First-principles data

r²SCAN+rVV10 gives an adsorbed Mo5 cluster on the basal plane of monolayer 1T-HfS<sub>2</sub> (remark: this method missed its lab check; reactions weren't searched for, so a lower one may exist) an energy difference E(surface bonds broken) − E(lowest intact form) of -2.14 eV.
r²SCAN+rVV10 predicts that a 5-atom molybdenum cluster on oxygen-covered Ru(0001) (1/4 monolayer, hcp hollows, 2×2) (remark: the slab's magnetism may be an artefact; this method missed its lab check; reactions weren't searched for, so a lower one may exist) has an energy difference E(surface bonds broken) − E(lowest intact form) of -6.75 eV.
r²SCAN+rVV10 gives Al_6 cluster on α-cristobalite SiO<sub>2</sub>(101) functionalized with F at 4.9 per nm² (remark: this method missed its lab check; reactions weren't searched for, so a lower one may exist) an energy difference E(surface bonds broken) − E(lowest intact form) of -1.19 eV.
r²SCAN+rVV10 predicts that 6-atom Sb cluster on H-passivated Si(111) with one H per surface Si atom (remark: this method missed its lab check; reactions weren't searched for, so a lower one may exist) has an energy difference E(surface bonds broken) − E(lowest intact form) of -0.25 eV.
r²SCAN+rVV10 predicts that a 4-atom In cluster on bare NiSi(010), in the setting Pnma, whose b is the shortest axis (remark: the thin slab distorts; the surface is metastable, as it has a lower form; this method missed its lab check; reactions weren't searched for, so a lower one may exist) has an energy difference E(surface bonds broken) − E(lowest intact form) of 0.03 eV.
r²SCAN+rVV10 predicts that Ta_4 cluster supported on a MoS<sub>2</sub> monolayer (remark: this method missed its lab check; reactions weren't searched for, so a lower one may exist) has an energy difference E(surface bonds broken) − E(lowest intact form) of -4.96 eV.
r²SCAN+rVV10 predicts that the m-HfO<sub>2</sub>(-111)-supported Ta_6 cluster (bare support) (remark: this method missed its lab check; reactions weren't searched for, so a lower one may exist) has an energy difference E(surface bonds broken) − E(lowest intact form) of 0.01 eV.
DFT (PBEsol) predicts that Ni_5/W<sub>2</sub>N(001), tetragonal β-Mo<sub>2</sub>N prototype, unterminated (remark: the surface is metastable, as it has a lower form; the same calculation in r2SCAN+rVV10 missed its lab check; reactions weren't searched for, so a lower one may exist) has an energy difference E(surface bonds broken) − E(lowest intact form) of -1.91 eV.
r²SCAN+rVV10 predicts that Rh_3 cluster supported on a MoSe<sub>2</sub> monolayer (remark: this method missed its lab check; reactions weren't searched for, so a lower one may exist) has an energy difference E(surface bonds broken) − E(lowest intact form) of -1.41 eV.
r²SCAN+rVV10 gives a 6-atom W cluster on TiN(111), with a full layer of O in the places of the next N, and H on one O in three (remark: an idealized termination; this method missed its lab check; reactions weren't searched for, so a lower one may exist) an energy difference E(surface bonds broken) − E(lowest intact form) of -2.79 eV.
r²SCAN+rVV10 gives a cluster of 6 W atoms on the bare (010) surface of α-MoO<sub>3</sub> (remark: this method missed its lab check; reactions weren't searched for, so a lower one may exist) an energy difference E(surface bonds broken) − E(lowest intact form) of -3.94 eV.
r²SCAN+rVV10 predicts that Ta_5 cluster on the clean TiC(100) surface (remark: this method missed its lab check; reactions weren't searched for, so a lower one may exist) has an energy difference E(surface bonds broken) − E(lowest intact form) of -0.07 eV.
r²SCAN+rVV10 gives an adsorbed W cluster of 6 atoms on fluorinated alpha-Al<sub>2</sub>O<sub>3</sub> (0001) having 15.3 F/nm² in bridging positions (remark: this method missed its lab check; reactions weren't searched for, so a lower one may exist) an energy difference E(surface bonds broken) − E(lowest intact form) of -0.93 eV.
r²SCAN+rVV10 gives Ir cluster with 3 atoms on Cu(100) (remark: this method missed its lab check; reactions weren't searched for, so a lower one may exist) an energy difference E(surface bonds broken) − E(lowest intact form) of -0.28 eV.
r²SCAN+rVV10 predicts that Pt cluster with 4 atoms on Ag(111) (remark: this method missed its lab check; reactions weren't searched for, so a lower one may exist) has an energy difference E(surface bonds broken) − E(lowest intact form) of -0.10 eV.